We ran DFT-PBEsol on IrCoNiSi₆ (space group P3m1) and found that its formation energy per atom is -0.5 eV per atom.